formula  symmetry  case  functional  result
MoGeSi  No. 65  (010) face, 16.2 Å film  PBE  mean distance to the nearest neighbour 2.600 Å; distance between the film's outermost nuclei 15.29 Å; shortest distance between two atoms 2.416 Å
elemental ruthenium  -  (0001) thin film, about 13 Å thick  LDA (VWN)  density of states within about 0.2 eV of the Fermi level 0.967 states/eV per atom
sodium sulfhydrate  No. 11  (010) face, 9.0 Å film  LDA  electron affinity 2.54 eV
Sb3GaSe4Te2  No. 8  -  r2SCAN+D3(BJ)  volume 28.0 Å³/atom
Ba2PtH6  Cmce  (110) surface, 5.4 Å film  r²SCAN  computed band gap 2.42 eV
Nb3CN2  No. 187  Hf substitutional on Nb (Hf_Nb) (next to 3 C and 3 N), 1 in 12  PBEsol  density of states within about 0.4 eV of the Fermi level 0.429 states/eV per atom
SnCrO4  No. 65  -  HSEsol  magnetic moment 0.33 μB/atom
InCuSSe  No. 160  (11-20) face, 4.0 Å film  PBE  ionization potential 5.45 eV